Computed values

crystal & case & theory & remark & result \\
\hline
trimethylindium adsorbed on clean RuAl(110) & molecular adsorbate, areal density 1.00 nm⁻² & rev-vdW-DF2 & at best metastable, as a reacted form is lower in r2SCAN+rVV10 & shortest bond from adsorbate In to surface Al 2.70 Å \\
trimethylindium adsorbed on clean NiAl(110) & coverage 1.08 per nm², reacted: split into InC2H6 (on Al and Ni) and CH3 (on Al and Ni), 1 In-C bond opened & r²SCAN+rVV10 & - & shortest bond from adsorbate In to surface Al 3.02 Å; shortest bond from adsorbate In to surface Ni 2.71 Å; shortest bond from adsorbate C to surface Ni 2.24 Å; shortest bond from adsorbate C to surface Al 2.16 Å \\